At the HSEsol level, a slab model of the (110) surface of MgYAuAg (t ≈ 7 Å, outermost Ag atoms replaced with Hg) shows a theoretical band gap of 0.0 eV.
According to DFT (PBEsol), a Mo dopant on a Nb site in rhombohedral ZrNb$_3$O$_6$ in R$\bar{3}$, rhombohedral (sublattice concentration 1/12) has a net spin moment of the cell of 1 μB and a largest spin moment on one atom of 0.409 μB.
At the DFT (r2SCAN) level, orthorhombic TiRu$_3$P$_2$(010) in Pmc2$_1$, orthorhombic (t$_{film}$ = 13.6 Å) shows a density of states within about 0.2 eV of the Fermi level of 0.425 states/eV per atom.
At the PET-OMat-S (machine-learned potential) level, monoclinic BaSI in C2/m, monoclinic shows a shear modulus (Hill average) of 9.10 GPa, a Young's modulus (Hill average) of 23.73 GPa, a Poisson's ratio (Hill average) of 0.304, a longitudinal speed of sound in a polycrystal of 2.756 km/s, a transverse speed of sound in a polycrystal of 1.462 km/s and an elastic Debye temperature of 144.0 K.
At the DFT (r2SCAN) level, tetragonal TiNb$_2$Cu$_{12}$ in I4/m, tetragonal shows a density of 8.706 g/cm³, a mean distance to the nearest neighbour of 2.490 Å, a lattice constant a of 5.688 Å, a lattice constant c of 11.75 Å, a mean distance from Nb to its 12 nearest neighbours of 2.643 Å and a mean distance from Ti to its 12 nearest neighbours of 2.619 Å.
At the DFT-LDA level, monoclinic ZrS$_2$Br$_2$ in C2/m, monoclinic shows a hole mass (harmonic mean over directions) of 2.816 m_e.
According to DFT (r2SCAN), an Al dopant on a Sn site in rhombohedral SnGe$_3$ in R$\bar{3}$m, rhombohedral (sublattice concentration 1/8) has a substitution energy of -0.1 eV.
At the MEAM (force field) level, rhombohedral Ni$_3$Cu(11$\bar{2}$0) in R$\bar{3}$m, rhombohedral (t$_{film}$ = 6.2 Å) shows a surface energy of 1.8 J/m2.